Computed values

At the DFT (LDA) level, TiGe (No. 62) shows a volume of 15 Å3/atom.